Relaxed structures from a DFT study of Ir(CH2CH)(acac) adsorbed on Ir(100)

They can include metastable forms and reference structures, such as a clean host or a free molecule. Learned potentials proposed many of the starting structures, and made any amorphous part.

A slab (C7H10Ir126O2), relaxed in rev-vdW-DF2 with the first 75 atoms held:
145
Lattice="13.643 0 0 0 13.643 0 0 0 25" pbc="T T F"
Ir 0 0 6
Ir 2.729 0 6
Ir 5.457 0 6
Ir 8.186 0 6
Ir 10.914 0 6
Ir 0 2.729 6
Ir 2.729 2.729 6
Ir 5.457 2.729 6
Ir 8.186 2.729 6
Ir 10.914 2.729 6
Ir 0 5.457 6
Ir 2.729 5.457 6
Ir 5.457 5.457 6
Ir 8.186 5.457 6
Ir 10.914 5.457 6
Ir 0 8.186 6
Ir 2.729 8.186 6
Ir 5.457 8.186 6
Ir 8.186 8.186 6
Ir 10.914 8.186 6
Ir 0 10.914 6
Ir 2.729 10.914 6
Ir 5.457 10.914 6
Ir 8.186 10.914 6
Ir 10.914 10.914 6
Ir 1.364 1.364 7.929
Ir 4.093 1.364 7.929
Ir 6.822 1.364 7.929
Ir 9.55 1.364 7.929
Ir 12.279 1.364 7.929
Ir 1.364 4.093 7.929
Ir 4.093 4.093 7.929
Ir 6.822 4.093 7.929
Ir 9.55 4.093 7.929
Ir 12.279 4.093 7.929
Ir 1.364 6.822 7.929
Ir 4.093 6.822 7.929
Ir 6.822 6.822 7.929
Ir 9.55 6.822 7.929
Ir 12.279 6.822 7.929
Ir 1.364 9.55 7.929
Ir 4.093 9.55 7.929
Ir 6.822 9.55 7.929
Ir 9.55 9.55 7.929
Ir 12.279 9.55 7.929
Ir 1.364 12.279 7.929
Ir 4.093 12.279 7.929
Ir 6.822 12.279 7.929
Ir 9.55 12.279 7.929
Ir 12.279 12.279 7.929
Ir 0 0 9.859
Ir 2.729 0 9.859
Ir 5.457 0 9.859
Ir 8.186 0 9.859
Ir 10.914 0 9.859
Ir 0 2.729 9.859
Ir 2.729 2.729 9.859
Ir 5.457 2.729 9.859
Ir 8.186 2.729 9.859
Ir 10.914 2.729 9.859
Ir 0 5.457 9.859
Ir 2.729 5.457 9.859
Ir 5.457 5.457 9.859
Ir 8.186 5.457 9.859
Ir 10.914 5.457 9.859
Ir 0 8.186 9.859
Ir 2.729 8.186 9.859
Ir 5.457 8.186 9.859
Ir 8.186 8.186 9.859
Ir 10.914 8.186 9.859
Ir 0 10.914 9.859
Ir 2.729 10.914 9.859
Ir 5.457 10.914 9.859
Ir 8.186 10.914 9.859
Ir 10.914 10.914 9.859
Ir 1.358 1.365 11.795
Ir 4.087 1.367 11.814
Ir 6.805 1.388 11.785
Ir 9.547 1.363 11.801
Ir 12.276 1.358 11.802
Ir 1.362 4.096 11.804
Ir 4.103 4.089 11.824
Ir 6.823 4.101 11.824
Ir 9.529 4.079 11.833
Ir 12.28 4.092 11.805
Ir 1.365 6.82 11.806
Ir 4.09 6.822 11.804
Ir 6.823 6.828 11.8
Ir 9.555 6.813 11.809
Ir 12.284 6.815 11.804
Ir 1.364 9.545 11.805
Ir 4.094 9.551 11.804
Ir 6.83 9.565 11.815
Ir 9.555 9.553 11.822
Ir 12.267 9.56 11.824
Ir 1.367 12.267 11.805
Ir 4.102 12.291 11.828
Ir 6.81 12.3 11.835
Ir 9.552 12.267 11.819
Ir 12.282 12.271 11.804
Ir 2.689 -0.001 13.617
Ir 13.636 0.004 13.619
Ir 0.004 2.728 13.627
Ir 2.707 2.728 13.623
Ir 10.941 2.721 13.617
Ir 10.915 5.447 13.625
Ir 0.001 5.453 13.63
Ir 2.731 5.458 13.627
Ir 5.457 5.481 13.627
Ir 8.183 5.477 13.632
Ir 0.006 8.177 13.626
Ir 2.73 8.185 13.627
Ir 5.46 8.185 13.627
Ir 8.183 8.183 13.626
Ir 10.923 8.157 13.62
Ir 0.02 10.908 13.628
Ir 2.734 10.908 13.628
Ir 5.452 10.891 13.635
Ir 10.953 0.025 13.658
Ir 5.424 2.741 13.705
Ir 8.169 10.899 13.674
Ir 5.427 13.634 13.693
Ir 8.145 13.628 13.659
Ir 8.242 2.718 13.753
Ir 10.982 10.828 13.811
Ir 9.624 12.415 15.417
O 5.497 0.558 15.612
O 8.218 0.443 15.679
C 8.247 1.836 15.743
C 5.598 1.91 15.697
C 6.952 2.528 15.671
C 10.764 10.772 15.851
H 6.97 3.526 16.115
H 10.255 9.881 16.239
H 10.29 2.001 16.382
H 3.594 2.194 16.422
H 12.087 12.41 16.495
C 9.294 2.356 16.694
C 4.616 2.504 16.688
H 9.303 3.453 16.716
H 4.665 3.601 16.7
C 11.23 11.777 16.744
H 9.087 1.97 17.708
H 4.845 2.115 17.695
H 11.036 11.652 17.815

A slab (C7H10Ir126O2), relaxed in rev-vdW-DF2 with the first 75 atoms held:
145
Lattice="13.643 0 0 0 13.643 0 0 0 25" pbc="T T F"
Ir 0 0 6
Ir 2.729 0 6
Ir 5.457 0 6
Ir 8.186 0 6
Ir 10.914 0 6
Ir 0 2.729 6
Ir 2.729 2.729 6
Ir 5.457 2.729 6
Ir 8.186 2.729 6
Ir 10.914 2.729 6
Ir 0 5.457 6
Ir 2.729 5.457 6
Ir 5.457 5.457 6
Ir 8.186 5.457 6
Ir 10.914 5.457 6
Ir 0 8.186 6
Ir 2.729 8.186 6
Ir 5.457 8.186 6
Ir 8.186 8.186 6
Ir 10.914 8.186 6
Ir 0 10.914 6
Ir 2.729 10.914 6
Ir 5.457 10.914 6
Ir 8.186 10.914 6
Ir 10.914 10.914 6
Ir 1.364 1.364 7.929
Ir 4.093 1.364 7.929
Ir 6.822 1.364 7.929
Ir 9.55 1.364 7.929
Ir 12.279 1.364 7.929
Ir 1.364 4.093 7.929
Ir 4.093 4.093 7.929
Ir 6.822 4.093 7.929
Ir 9.55 4.093 7.929
Ir 12.279 4.093 7.929
Ir 1.364 6.822 7.929
Ir 4.093 6.822 7.929
Ir 6.822 6.822 7.929
Ir 9.55 6.822 7.929
Ir 12.279 6.822 7.929
Ir 1.364 9.55 7.929
Ir 4.093 9.55 7.929
Ir 6.822 9.55 7.929
Ir 9.55 9.55 7.929
Ir 12.279 9.55 7.929
Ir 1.364 12.279 7.929
Ir 4.093 12.279 7.929
Ir 6.822 12.279 7.929
Ir 9.55 12.279 7.929
Ir 12.279 12.279 7.929
Ir 0 0 9.859
Ir 2.729 0 9.859
Ir 5.457 0 9.859
Ir 8.186 0 9.859
Ir 10.914 0 9.859
Ir 0 2.729 9.859
Ir 2.729 2.729 9.859
Ir 5.457 2.729 9.859
Ir 8.186 2.729 9.859
Ir 10.914 2.729 9.859
Ir 0 5.457 9.859
Ir 2.729 5.457 9.859
Ir 5.457 5.457 9.859
Ir 8.186 5.457 9.859
Ir 10.914 5.457 9.859
Ir 0 8.186 9.859
Ir 2.729 8.186 9.859
Ir 5.457 8.186 9.859
Ir 8.186 8.186 9.859
Ir 10.914 8.186 9.859
Ir 0 10.914 9.859
Ir 2.729 10.914 9.859
Ir 5.457 10.914 9.859
Ir 8.186 10.914 9.859
Ir 10.914 10.914 9.859
Ir 1.366 1.364 11.804
Ir 4.09 1.37 11.812
Ir 6.814 1.36 11.798
Ir 9.555 1.352 11.799
Ir 12.28 1.364 11.807
Ir 1.359 4.094 11.815
Ir 4.104 4.099 11.834
Ir 6.809 4.091 11.809
Ir 9.561 4.082 11.795
Ir 12.266 4.104 11.833
Ir 1.361 6.819 11.814
Ir 4.097 6.821 11.833
Ir 6.82 6.816 11.798
Ir 9.563 6.825 11.825
Ir 12.279 6.831 11.83
Ir 4.096 9.548 11.822
Ir 9.544 9.541 11.819
Ir 1.367 9.554 11.803
Ir 6.82 9.554 11.808
Ir 12.268 9.553 11.815
Ir 1.364 12.278 11.81
Ir 4.089 12.28 11.807
Ir 6.817 12.288 11.8
Ir 9.557 12.285 11.801
Ir 12.282 12.276 11.808
Ir 0 0 13.627
Ir 2.727 0 13.628
Ir 5.454 -0.001 13.628
Ir 8.185 0.007 13.622
Ir 0.004 2.714 13.629
Ir 2.724 2.73 13.635
Ir 5.458 2.708 13.637
Ir 8.181 2.709 13.613
Ir 10.911 2.697 13.622
Ir 8.179 5.367 13.596
Ir 2.72 5.46 13.635
Ir 0.007 8.206 13.626
Ir 2.718 8.189 13.636
Ir 0.002 10.915 13.63
Ir 2.729 10.913 13.629
Ir 5.458 10.931 13.628
Ir 10.915 10.92 13.632
Ir 8.184 10.956 13.612
Ir 10.919 13.633 13.627
Ir 0.032 5.456 13.656
Ir 5.491 5.455 13.72
Ir 5.476 8.173 13.688
Ir 10.911 8.201 13.691
Ir 8.211 8.29 13.687
Ir 10.925 5.434 13.786
Ir 9.205 6.665 15.508
C 6.206 7.693 15.66
O 7.605 8.012 15.651
C 12.11 5.649 15.781
C 5.882 6.22 15.773
C 10.699 5.374 15.863
H 12.459 6.675 15.915
H 12.785 4.862 16.139
H 4.846 6.099 16.126
H 10.376 4.42 16.306
C 6.755 5.314 16.517
H 5.772 9.623 16.538
H 4.451 8.432 16.693
C 5.542 8.563 16.715
H 5.124 3.921 16.814
O 7.998 5.487 16.754
H 6.769 3.211 16.903
C 6.155 4.09 17.148
H 5.919 8.281 17.716
H 6.173 4.213 18.243

A slab (C7H10Ir126O2), relaxed in rev-vdW-DF2 with the first 75 atoms held:
145
Lattice="13.643 0 0 0 13.643 0 0 0 25" pbc="T T F"
Ir 0 0 6
Ir 2.729 0 6
Ir 5.457 0 6
Ir 8.186 0 6
Ir 10.914 0 6
Ir 0 2.729 6
Ir 2.729 2.729 6
Ir 5.457 2.729 6
Ir 8.186 2.729 6
Ir 10.914 2.729 6
Ir 0 5.457 6
Ir 2.729 5.457 6
Ir 5.457 5.457 6
Ir 8.186 5.457 6
Ir 10.914 5.457 6
Ir 0 8.186 6
Ir 2.729 8.186 6
Ir 5.457 8.186 6
Ir 8.186 8.186 6
Ir 10.914 8.186 6
Ir 0 10.914 6
Ir 2.729 10.914 6
Ir 5.457 10.914 6
Ir 8.186 10.914 6
Ir 10.914 10.914 6
Ir 1.364 1.364 7.929
Ir 4.093 1.364 7.929
Ir 6.822 1.364 7.929
Ir 9.55 1.364 7.929
Ir 12.279 1.364 7.929
Ir 1.364 4.093 7.929
Ir 4.093 4.093 7.929
Ir 6.822 4.093 7.929
Ir 9.55 4.093 7.929
Ir 12.279 4.093 7.929
Ir 1.364 6.822 7.929
Ir 4.093 6.822 7.929
Ir 6.822 6.822 7.929
Ir 9.55 6.822 7.929
Ir 12.279 6.822 7.929
Ir 1.364 9.55 7.929
Ir 4.093 9.55 7.929
Ir 6.822 9.55 7.929
Ir 9.55 9.55 7.929
Ir 12.279 9.55 7.929
Ir 1.364 12.279 7.929
Ir 4.093 12.279 7.929
Ir 6.822 12.279 7.929
Ir 9.55 12.279 7.929
Ir 12.279 12.279 7.929
Ir 0 0 9.859
Ir 2.729 0 9.859
Ir 5.457 0 9.859
Ir 8.186 0 9.859
Ir 10.914 0 9.859
Ir 0 2.729 9.859
Ir 2.729 2.729 9.859
Ir 5.457 2.729 9.859
Ir 8.186 2.729 9.859
Ir 10.914 2.729 9.859
Ir 0 5.457 9.859
Ir 2.729 5.457 9.859
Ir 5.457 5.457 9.859
Ir 8.186 5.457 9.859
Ir 10.914 5.457 9.859
Ir 0 8.186 9.859
Ir 2.729 8.186 9.859
Ir 5.457 8.186 9.859
Ir 8.186 8.186 9.859
Ir 10.914 8.186 9.859
Ir 0 10.914 9.859
Ir 2.729 10.914 9.859
Ir 5.457 10.914 9.859
Ir 8.186 10.914 9.859
Ir 10.914 10.914 9.859
Ir 1.365 1.367 11.805
Ir 4.087 1.362 11.799
Ir 6.823 1.36 11.8
Ir 9.564 1.37 11.803
Ir 12.284 1.372 11.806
Ir 1.361 4.092 11.807
Ir 4.088 4.092 11.801
Ir 6.82 4.082 11.798
Ir 9.55 4.089 11.806
Ir 12.28 4.095 11.807
Ir 1.361 6.816 11.799
Ir 4.083 6.825 11.816
Ir 6.809 6.808 11.801
Ir 9.548 6.833 11.817
Ir 12.275 6.825 11.806
Ir 1.361 9.549 11.8
Ir 6.838 9.543 11.826
Ir 12.275 9.545 11.819
Ir 4.102 9.552 11.828
Ir 9.557 9.557 11.841
Ir 1.365 12.29 11.794
Ir 4.106 12.272 11.816
Ir 6.837 12.265 11.846
Ir 9.54 12.267 11.827
Ir 12.278 12.284 11.794
Ir 0.006 0.011 13.624
Ir 2.727 0.002 13.627
Ir 5.449 0.033 13.621
Ir 8.192 0.018 13.622
Ir 10.924 0.018 13.621
Ir 0.001 2.734 13.627
Ir 2.729 2.73 13.625
Ir 5.456 2.727 13.622
Ir 8.184 2.722 13.623
Ir 10.916 2.735 13.627
Ir 5.446 5.435 13.616
Ir 8.186 5.431 13.611
Ir 0 5.458 13.628
Ir 2.723 5.457 13.627
Ir 10.914 5.462 13.622
Ir 2.698 8.179 13.628
Ir 13.636 8.177 13.623
Ir 0.028 10.929 13.606
Ir 2.692 10.916 13.616
Ir 10.925 8.145 13.694
Ir 5.46 8.175 13.663
Ir 5.327 10.937 13.73
Ir 8.265 10.914 13.734
Ir 8.14 8.113 13.793
Ir 11.03 11.012 13.783
O 6.718 10.994 15.327
Ir 9.641 9.546 15.438
C 6.018 8.633 15.671
C 5.787 10.096 15.73
C 11.34 10.687 15.784
C 7.424 8.104 15.883
H 6.734 6.038 16.011
H 12.249 10.157 16.092
H 5.274 8.102 16.288
H 8.456 6.281 16.461
C 7.448 6.716 16.506
O 8.233 8.944 16.647
H 9.755 11.99 16.569
H 4.662 11.686 16.662
H 3.91 10.063 16.778
C 4.859 10.615 16.797
C 10.412 11.134 16.754
H 7.164 6.813 17.57
H 5.338 10.456 17.78
H 10.583 10.884 17.806

A slab (C7H10Ir126O2), relaxed in rev-vdW-DF2 with the first 75 atoms held:
145
Lattice="13.643 0 0 0 13.643 0 0 0 25" pbc="T T F"
Ir 0 0 6
Ir 2.729 0 6
Ir 5.457 0 6
Ir 8.186 0 6
Ir 10.914 0 6
Ir 0 2.729 6
Ir 2.729 2.729 6
Ir 5.457 2.729 6
Ir 8.186 2.729 6
Ir 10.914 2.729 6
Ir 0 5.457 6
Ir 2.729 5.457 6
Ir 5.457 5.457 6
Ir 8.186 5.457 6
Ir 10.914 5.457 6
Ir 0 8.186 6
Ir 2.729 8.186 6
Ir 5.457 8.186 6
Ir 8.186 8.186 6
Ir 10.914 8.186 6
Ir 0 10.914 6
Ir 2.729 10.914 6
Ir 5.457 10.914 6
Ir 8.186 10.914 6
Ir 10.914 10.914 6
Ir 1.364 1.364 7.929
Ir 4.093 1.364 7.929
Ir 6.822 1.364 7.929
Ir 9.55 1.364 7.929
Ir 12.279 1.364 7.929
Ir 1.364 4.093 7.929
Ir 4.093 4.093 7.929
Ir 6.822 4.093 7.929
Ir 9.55 4.093 7.929
Ir 12.279 4.093 7.929
Ir 1.364 6.822 7.929
Ir 4.093 6.822 7.929
Ir 6.822 6.822 7.929
Ir 9.55 6.822 7.929
Ir 12.279 6.822 7.929
Ir 1.364 9.55 7.929
Ir 4.093 9.55 7.929
Ir 6.822 9.55 7.929
Ir 9.55 9.55 7.929
Ir 12.279 9.55 7.929
Ir 1.364 12.279 7.929
Ir 4.093 12.279 7.929
Ir 6.822 12.279 7.929
Ir 9.55 12.279 7.929
Ir 12.279 12.279 7.929
Ir 0 0 9.859
Ir 2.729 0 9.859
Ir 5.457 0 9.859
Ir 8.186 0 9.859
Ir 10.914 0 9.859
Ir 0 2.729 9.859
Ir 2.729 2.729 9.859
Ir 5.457 2.729 9.859
Ir 8.186 2.729 9.859
Ir 10.914 2.729 9.859
Ir 0 5.457 9.859
Ir 2.729 5.457 9.859
Ir 5.457 5.457 9.859
Ir 8.186 5.457 9.859
Ir 10.914 5.457 9.859
Ir 0 8.186 9.859
Ir 2.729 8.186 9.859
Ir 5.457 8.186 9.859
Ir 8.186 8.186 9.859
Ir 10.914 8.186 9.859
Ir 0 10.914 9.859
Ir 2.729 10.914 9.859
Ir 5.457 10.914 9.859
Ir 8.186 10.914 9.859
Ir 10.914 10.914 9.859
Ir 1.373 1.355 11.829
Ir 4.083 1.359 11.802
Ir 6.846 1.384 11.805
Ir 9.55 1.368 11.825
Ir 12.284 1.367 11.811
Ir 1.367 4.091 11.809
Ir 4.101 4.085 11.813
Ir 6.827 4.1 11.811
Ir 9.54 4.084 11.824
Ir 12.283 4.099 11.803
Ir 1.362 6.818 11.806
Ir 4.092 6.815 11.801
Ir 6.83 6.83 11.809
Ir 9.555 6.824 11.805
Ir 12.28 6.822 11.807
Ir 1.361 9.549 11.821
Ir 4.089 9.543 11.816
Ir 12.277 9.548 11.806
Ir 6.806 9.564 11.84
Ir 9.548 9.552 11.808
Ir 1.36 12.28 11.823
Ir 4.069 12.258 11.779
Ir 6.813 12.251 11.814
Ir 9.542 12.287 11.818
Ir 12.277 12.279 11.804
Ir 5.483 0.014 13.577
Ir 0.007 2.731 13.628
Ir 2.732 2.744 13.624
Ir 10.942 2.739 13.621
Ir 0.002 5.456 13.63
Ir 2.729 5.459 13.629
Ir 5.454 5.455 13.626
Ir 8.192 5.476 13.629
Ir 10.921 5.464 13.627
Ir 0.001 8.187 13.628
Ir 2.729 8.169 13.629
Ir 5.453 8.155 13.629
Ir 8.191 8.189 13.631
Ir 10.915 8.188 13.629
Ir 8.208 10.915 13.638
Ir 10.918 10.915 13.631
Ir 13.629 10.915 13.631
Ir 10.916 13.639 13.628
Ir 13.629 13.641 13.632
Ir 5.43 2.74 13.666
Ir 2.734 10.927 13.677
Ir 5.447 10.918 13.698
Ir 2.747 13.634 13.707
Ir 8.18 13.621 13.676
Ir 8.254 2.792 13.808
Ir 6.718 1.365 15.429
O 4.871 11.264 15.575
C 3.51 11.447 15.658
C 8.392 2.522 15.829
C 3.054 12.893 15.762
H 9.29 2.003 16.186
H 2.03 12.947 16.155
C 3.88 0.341 16.286
O 5.155 0.28 16.345
H 6.772 3.829 16.532
H 3.176 9.481 16.497
H 2.135 1.593 16.632
H 3.706 2.461 16.558
C 2.898 10.524 16.704
H 1.803 10.606 16.719
C 7.413 2.97 16.753
C 3.201 1.54 16.884
H 3.295 10.804 17.696
H 7.558 2.749 17.816
H 3.313 1.47 17.981
